| compound | space group | method | n∞ | electronic contribution to the dielectric constant | refractive index n (λ = 589 nm) | long-wavelength refractive-index anisotropy | refractive-index anisotropy at 589 nm | V-number |
|---|---|---|---|---|---|---|---|---|
| AuAgBa4O6 | No. 63 | r2SCAN shifted to the HSE06 gap | 2.20 | 4.85 | 2.33 | 0.082 | 0.084 | 11 |